Computed values

TPSS gives SrO2 (Pa-3) a calculated band gap Eg of 3.36 eV.